Calculated properties

beta-Ga2O3 (C2/m) containing 3.2×10²¹ molybdenum atoms per cubic centimeter in place of 8.33% of its gallium atoms, periodic array of neutral dopants, site beside 6 O, at the undoped r2SCAN lattice, no spin-orbit coupling / HSE06 on r2SCAN geometries (remark: not checked against measurements) / magnetic moment per dopant 3 μB / magnetic moment on Mo 2.55 μB / magnetic moment on Mo's neighbors 0.09 μB
GaN, interstitial Mo, net spin 0 μB at charge +4 and 1 μB at charge +3, in a metastable form at charge +3 / HSE06 + one-dimensional multiphonon theory (remark: the repulsion is overstated; such values missed their lab check badly, and real capture can be far faster) / direct multiphonon capture cross-section at 300 K (hole capture at charge +3) 1.7e-21 cm² / direct multiphonon capture cross-section at 150 K (hole capture at charge +3) 3.1e-23 cm² / direct multiphonon capture cross-section at 450 K (hole capture at charge +3) 1e-20 cm² / direct multiphonon capture coefficient at 300 K (hole capture at charge +3) 1.7e-14 cm³/s / activation energy of the capture cross-section near 300 K (hole capture at charge +3) 0.13 eV
(1-102) face of alpha-phase Al2O3, hydroxylated to 4.1 terminally bound and 4.1 bridge-bonded OH per nm², surface Al atom (bonded to 5 O; 1.8 Å below the surface's top heavy atom; one of 5 alike) / PBEsol ΔSCF on r2SCAN+rVV10 geometries (remark: its calibration, in a metal, may not carry over) / core-level Al 2p3/2 binding energy (from the vacuum level, calibrated to one measured line) 79.16 eV
3C-SiC:Ga (F-43m, 1.56% of C sites, [Ga] = 7.6×10²⁰ cm⁻³), periodic array of neutral dopants, at the undoped r2SCAN lattice, no spin-orbit coupling / LAK on r2SCAN geometries (remark: not checked against measurements) / calculated change in the band gap on doping (between the host-like band edges) 0.118 eV
O2 adsorbed on bare θ-TaN(0001), ending in Ta, coverage 1.12 per nm², reacted: split into 2 × O (on Ta), 1 O-O bond opened / vdW-DF2 (remark: the same calculation in r2SCAN+rVV10 missed its lab check; the surface is metastable, as it has a lower form) / reactive adsorption energy from the gas (negative if exothermic) -10.91 eV
GaP, Li-for-Ga substitution, in its lowest form at each charge / hybrid DFT (HSE06) (remark: not checked against measurements) / relaxation volume (charge -2, Fermi level at the valence band top) -0.1 Å³ / relaxation volume (charge -2, Fermi level at the conduction band bottom) 6.3 Å³ / slope of the formation energy with tensile biaxial strain in the (001) plane (charge -2, Fermi level at the valence band top) 1 meV/% / slope of the formation energy with tensile strain under uniaxial stress along [110] (charge -2, Fermi level at the valence band top) 0 meV/%
transition state of the gas-phase oxygen transfer PtCl2(CO) + N2O → PtOCl2(CO) + N2, triplet path, step 1 of 2 / ωB97X-D3(BJ) / magnitude of the imaginary frequency 813 cm-1 / total Hirshfeld charge on the first reactant's atoms 0.17 e / net spin population on the first reactant's atoms 1.46
Si, substitutional Pt, net spin 0 μB at charge +2 and 1 μB at charge +1 / DD-r2SCAN / transition level above valence band (+2/+1) 0.04 eV / transition level below conduction band (+2/+1) 1.11 eV; vs experimental value: Si (Fd-3m): defect level above the valence band 0.08 eV (single crystal, for Pt, double donor, substitutional, average of measurements, DLTS), defect level above the valence band 70 meV (for Pt, double donor, ++/+, approximate)
gas-phase reaction IrCp(CO)(SMe2) → IrCp(CO) + Me2S / CCSD(T)//PBE0-D3(BJ) (remark: not checked against measurements; a ground state's spin is unsure) / bond dissociation enthalpy at 298 K 217.9 kJ/mol
polar orthorhombic (Pca21) HfO2 with Al on 6.25% of the cation sites and F on 3.12% of the anion sites, stress-free, one quasi-random Hf30Al2O62F2 cell, uniform polarization reversal with the polar and spacer layers swapping roles / DFT (PBEsol) (remark: not checked against measurements) / switching barrier 68.6 meV per formula unit / energy of the reversed state relative to the start, with the dopants left in place 32.3 meV per formula unit / spontaneous polarization (half the charge switched along c) 46.8 μC/cm²
Al-site Ti in the Σ5 (310)/[001] symmetric tilt GB of RuAl with the CsCl structure, 3.55 solute atoms per nm² / PBEsol + Landauer transport (remark: the same calculation in r2SCAN missed its lab check on pure metals' clean boundaries; the solute hardly binds there; the solute's site lies off the boundary plane; may not be converged) / specific resistance added to the clean boundary's 0.11 fΩ m² / specific resistance 2.36 fΩ m² / mean electron reflection probability 75.6 % / Landauer conductance per area 0.3204 ×10¹⁵ S/m²
the reaction cyclo[C(CHC)CHCHCHCH]* → CHCHCHC(CH)CHC* on Ru(0001) / optB88-vdW//rev-vdW-DF2 (remark: the same calculation in rev-vdW-DF2 missed its lab check) / activation barrier from the adsorbed reactant 1.01 eV